DFT results

Task: estimate the DFT (r2SCAN) result for ScLa$_3$O$_6$ (11$\bar{2}$0) in R$\bar{3}$, no. 148 (top layer a half-occupied layer of La, then O).
Answer: height of occupied surface states above the valence-band maximum (VBM) 0.11 eV, depth of empty surface states below the conduction band minimum 1.90 eV and mean of the two principal surface stresses (tension positive) 0.4 N/m

Task: estimate the r2SCAN+rVV10 with HSE06 band edges result for Zr on Pr's site in NaPrTe2 in Fd-3m (remark: further charges may be stable).
Answer: non-4f unpaired-electron count for net charge +1 0.00 and non-4f unpaired-electron count for net charge 0 1

Task: estimate the DFT (r2SCAN) result for a neutral Dy vacancy in Dy2O2S in P-3m1 (Dy-rich).
Answer: formation energy E$_f$ 12.15 eV

Task: estimate the r2SCAN with HSE06 band edges result for Li on Sb's site in Li3SbO4 in P2/c.
Answer: no. of unpaired electrons for defect charge +1 1, no. of unpaired electrons for defect charge 0 0.00, no. of unpaired electrons for defect charge -1 1, no. of unpaired electrons for defect charge -2 0.00, no. of unpaired electrons for defect charge -3 1 and no. of unpaired electrons for defect charge -4 0.00

Task: estimate the r2SCAN+rVV10 with HSE06 band edges result for a vacant Te site in BeHg$_2$Te$_3$ in Cmc2$_1$, no. 36 (site 8b at 0.15 0.19 0.39, in the growth that favours it most).
Answer: E$_f$(q = -4, E$_F$ = E$_{VBM}$) 5.87 eV

Task: estimate the DFT (r2SCAN) result for Ni in dilute solid solution in δ-SnAu in P6$_3$/mmc, no. 194 (remark: it replaces Au; with a chemical potential of -0.21 eV for the replaced atom).
Answer: solution energy relative to the elemental solute -0.24 eV

Task: estimate the r2SCAN+rVV10 with HSE06 band edges result for a F atom occupying a S lattice site in ordered MgTe$_{0.5}$S$_{0.5}$ in P3m1, no. 156 (in the growth that favours it most).
Answer: E$_f$(q = +1, E$_F$ = E$_{VBM}$) -0.38 eV, E$_f$(q = 0, E$_F$ = E$_{VBM}$) 1.60 eV and E$_f$(q = -1, E$_F$ = E$_{VBM}$) 3.65 eV

Q: What does DFT (r2SCAN) give for GeS$_2$O$_6$ (001) in P2$_1$/c, no. 14 (top layer a half-occupied layer of O, then S, O, O, Ge, O, O, S and 2 O, from the bulk band edges)?
A: The electron affinity is 4.93 eV.